Simulation summary

crystal	system	theory	remark	O 1s XPS binding energy shift (initial-state approximation) referenced to the mean of all O sites in the defect-free film [eV]	change in the atom's initial-state O 1s binding energy on introducing the defect [eV]
amorphous In-Ga-Zn oxide (In:Ga:Zn = 1:3:6)	O atom (bonded to 1 In, 1 Ga and 1 Zn; 2.49 Å from the defect) at interstitial H (charge -1; as H on metal; nearest metals Zn at 1.6 Å, Zn at 1.8 Å, Ga at 2.5 Å, Zn at 3.1 Å and In at 3.2 Å)	r²SCAN	not checked against measurements; a learned potential made the glass; usually not the lowest form at this charge; without the cell's charged background, about 0.2 eV higher per unit of positive charge; with the core hole its sign may differ	0.13	-0.12
amorphous gallium-zinc oxide (1:2 Ga:Zn)	O atom (neighbours Zn at 1.95 Å (which has 4 O), Zn at 2.00 Å (4 O), Ga at 2.04 Å (4 O), Zn at 2.05 Å (4 O); 2.57 Å from the defect) at interstitial H (charge -1; as H on metal; nearest metals Ga at 1.7 Å, Zn at 1.7 Å, Ga at 2.6 Å, Zn at 2.9 Å and Zn at 3.3 Å)	r²SCAN	not checked against measurements; a learned potential made the glass; usually not the lowest form at this charge; without the cell's charged background, about 0.2 eV higher per unit of positive charge; with the core hole its sign may differ	0.14	0.44